Calculated properties

Formula	Symmetry	Theory	Volumetric mass density [g cm⁻³]	Formation energy with respect to competing phases [meV atom⁻¹]	Cohesive energy [eV per atom]
Na3Li2CaNbNiAs4	P1	r²SCAN+rVV10	4.00	34	3.48